Calculated properties

## Ni5CuSb2 in R-3m
PBEsol+DMFT results
long-time d-shell moment in the paramagnet (maximum over sites): 0.134 Bohr magnetons
largest instantaneous d-shell moment m_inst: 0.980 Bohr magnetons
quasiparticle mass enhancement 1/Z: 1.388

## intermetallic RhIn₂ in Fm3̄m
PBEsol+DMFT results
long-time d-shell moment in the paramagnet (maximum over sites): 0.040 Bohr magnetons
largest instantaneous d-shell moment m_inst: 1.110 Bohr magnetons
quasiparticle mass enhancement 1/Z: 1.057

## intermetallic Fe₂Pd₃Au in Cmmm
PBEsol+DMFT results
long-time d-shell moment in the paramagnet (maximum over sites): 2.855 Bohr magnetons
largest instantaneous d-shell moment m_inst: 2.981 Bohr magnetons

## iron cobalt gallium germanide (FeCoGaGe) in P4/nmm, m/n superlattice, m = 1, n = 1
PBEsol+DMFT results
long-time d-shell moment in the paramagnet (maximum over sites): 0.197 Bohr magnetons
largest instantaneous d-shell moment m_inst: 1.682 Bohr magnetons
quasiparticle mass enhancement 1/Z: 1.434

## Cu2Ni2InSb in Imm2, 1 + 1 superlattice
PBEsol+DMFT results
long-time d-shell moment in the paramagnet (maximum over sites): 0.128 Bohr magnetons
largest instantaneous d-shell moment m_inst: 0.981 Bohr magnetons
quasiparticle mass enhancement 1/Z: 1.419

## Sc₄CoZnAlGa in R3̄m, m/n superlattice, m = 2, n = 2
PBEsol+DMFT results
long-time d-shell moment in the paramagnet (maximum over sites): 0.632 Bohr magnetons
largest instantaneous d-shell moment m_inst: 1.569 Bohr magnetons
quasiparticle mass enhancement 1/Z: 1.483

## A15 trimolybdenum silicide
PBEsol+DMFT results
long-time d-shell moment in the paramagnet (maximum over sites): 0.038 Bohr magnetons
largest instantaneous d-shell moment m_inst: 1.740 Bohr magnetons
quasiparticle mass enhancement 1/Z: 1.093

## intermetallic TiNbCo₄ in Pmma, m/n superlattice, m = 2, n = 2
PBEsol+DMFT results
long-time d-shell moment in the paramagnet (maximum over sites): 0.319 Bohr magnetons
largest instantaneous d-shell moment m_inst: 1.766 Bohr magnetons
quasiparticle mass enhancement 1/Z: 1.460